Computed values

compound, space group, theory, result
Bi2YS4I, C2/m, BLYP, conduction-band effective mass 0.19 m_e
CuCdHgGaTe4, I-4, DFT-PBEsol, average volume per atom 30 Å³/atom